Calculated properties

transition-state theory on rev-vdW-DF2//r²SCAN+rVV10 (no better than guessing on published processes) predicts that the initial uptake of bis(ethylbenzene)molybdenum after the inhibitor pyridine (100 Pa; a layer with a one-molecule gap in each cell wherever it stays) on bare TiN(100) vs. amorphous Al$_{2}$O$_{3}$ (7.2 OH nm⁻²) (under 10 Pa of precursor) (remark: this method missed its lab check on sticking probabilities; first steps on ideal surfaces, not a film's selectivity; one patch of a glass that a learned potential made; the limits are for a further step that takes 1 s or no time; the slab has a lower form; this approach missed its lab check on selectivity; uptake on Al2O3 may be too low; uptake on TiN(100) is rough) has a lower end of the estimated range of log10 of the TiN(100) versus Al$_{2}$O$_{3}$ uptake-rate ratio at 250 °C of -9.4, a lower end of the estimated range of log10 of the TiN(100) versus Al$_{2}$O$_{3}$ uptake-rate ratio at 350 °C of -7.8, an upper limit of lg(R_TiN(100)/R_Al$_{2}$O$_{3}$) at T = 250 °C of -6.0 and an upper limit of lg(R_TiN(100)/R_Al$_{2}$O$_{3}$) at T = 350 °C of -2.7.